Simulation summary

CuSn3O4 [#99], -0.8% biaxial strain in the (001) plane by PBE+D3(BJ) -> volume per atom 16.3 Å3/atom
ZrPt3Se8 [#12] by DFT (PBE) -> electronic DOS in a window of about ±0.4 eV centered on the Fermi energy 0.251 states/eV per atom